Calculated properties

r2SCAN+D3(BJ) run on AuBiOSe (space group P4/nmm) finished: hole effective mass m_h* harmonically averaged over directions = 0.309 mₑ
r²SCAN run on BaSiF6 (space group Fm-3m) finished: effective mass of electrons = 0.63 mₑ